First-principles data

Compound  Space group  System  Method  e²qQ/h for ⁶⁹Ga [MHz]  Local spin population from Voronoi analysis [electrons]
wurtzite GaN  P63mc  Ca on Ga's site, charge 0, spin 1/2, about Cs symmetry, nucleus: Ga with 4 N at 1.93 to 1.95 Å, 4.67 Å from the atom with the most spin, mean of 2 alike  DD-PBE0 on HSE06 geometries  -5.34  0.004
β-Ga2O3  -  substitutional Re on the Ga site (Re_Ga), charge +1, spin 3/2, on the Ga site with 6 O at a mean 2.00 Å, about Cs symmetry, nucleus: Ga with 4 O at 1.82 to 1.89 Å, 3.37 Å from the atom with the most spin  r²SCAN on HSE06 geometries  19.5  0.006